Simulation summary

DFT (r2SCAN) run on LaPd2Zn2 (Fmmm) finished: V/N = 19 Å^3/atom
rMS-RPBEl run on Mo6TaTi2 (C2/m), (010) face, 13.2 Å film finished: theoretical energy band gap = 0.0 eV
hybrid DFT (HSE06) run on EuI2 (europous iodide) (Pbca), (001) face, 8.1 Å film finished: VBM depth below vacuum = 4.8 eV
PBEsol+SOC run on rh-diindium trioxide, Cu incorporated on the In sublattice (Cu(In)), 25% Cu finished: total magnetization of the cell = 1.996 μ_B, maximum local spin moment = 0.876 μ_B, maximum absolute site-resolved orbital moment m_orb = 0.082 μ_B
PET-OMat-S (machine-learned potential) run on GdGe2Pt2 (P4/nmm) finished: G_Hill = 22.90 GPa, Young's modulus E in the Hill approximation = 64.71 GPa, c11 = 145.5 GPa, c12 = 97.94 GPa, c13 = 120.5 GPa, c33 = 164.2 GPa
rev-vdW-DF2 run on F8MgNi3 (R-3m) finished: V/N = 12 Å^3/atom
DFT (r2SCAN) run on Ag2HgSeSiTe3 (Cm), (010) face, 4.4 Å film finished: γ_surf = 0.3 J/m2
DFT (r2SCAN) run on MgV2Ga4 (I4/mmm), neutral Ga vacancy, 28-atom cell finished: average nearest-neighbor outward relaxation at the defect site = -0.203 angstrom, largest displacement of a host atom = 2.052 angstrom